Simulation summary

We ran r²SCAN+rVV10 on bismuth selenobromide (BiSeBr) (Pnma, #62) (at 300 K) and found that its κ$_{lat}$ (a axis) is 0.48 W/m-K, its lattice thermal conductivity along [010] is 2.0 W/m-K and its LTC along the c-axis is 0.62 W/m-K.